cubic LiI(100)/tetragonal CuInTe2(110) junction; r2SCAN+rVV10; work of separation W_sep: 0.276 J/m²; minimum interfacial distance: 2.92 Å; dipole-induced potential shift at the interface: -0.595 eV
I4/mmm In(001) on Fm-3m PrN(100); r2SCAN+rVV10 (remark: this method failed a lab check: work of separation); work of separation W_sep: 1.18 J/m²
hexagonal Al5C3N(0001)/monoclinic CaGa4O7(20-1) junction; r2SCAN+rVV10; work of separation W_sep: 1.48 J/m²; minimum interfacial distance: 1.83 Å; dipole-induced potential shift at the interface: -0.0667 eV
hafnium monosilicide (Cmcm, orthorhombic); DFT (r2SCAN); D_calc: 10.17 g/cc; signed distance to the hull of all other phases (positive above): -81 meV per atom; cohesive energy of the solid: 6.37 eV atom⁻¹; DOS at EF: 0.22 per eV per atom [measured: HfSi (FeB type, Pnma): density = 10.27 g/cm³]
Pnma IrGe(011) on F-43m TaRuSb(110); r2SCAN+rVV10 (remark: this method failed a lab check: work of separation); work of separation W_sep: 2.88 J/m²
hexagonal Ru(0001)/rhombohedral B6O(0001); r2SCAN+rVV10 with HSE06 band edges (remark: this method failed a lab check: a barrier's change between two metals on one substrate); Schottky barrier to the conduction band: 0.945 eV; Schottky barrier to the valence band: 1.86 eV
CuNaSi3S7 (P31, trigonal); hybrid DFT (HSE06); theoretical band gap Eg: 1.90 eV
Fm-3m LiCl(100) on F-43m BeS(110); r2SCAN+rVV10; work of separation W_sep: 0.193 J/m²; minimum interfacial distance: 2.20 Å; dipole-induced potential shift at the interface: -0.709 eV